Simulation summary

[transition-state theory on optB88-vdW//r²SCAN+rVV10] amorphous SiO2 with 4.1 OH per 100 Å² of surface, reaction O-H* + Ru(EtCp)2 → O-Ru(EtCp)* + EtCpH (Ru(EtCp)2 = bis(ethylcyclopentadienyl)ruthenium) at a full inhibitor layer of 1,2,4-triazole (bound by triazole + OH* → C2H2N3* + H2O; 3.4 per nm²), 1.45 nm² cell, gas at 10 Pa (remark: not checked against measurements; from a constrained structure, not a true saddle; one patch of a glass that a learned potential made; the slab has a lower form; with estimated vibrations): log k (base 10, k in s⁻¹) for the surface reaction from the adsorbed state at 250 °C = -45.9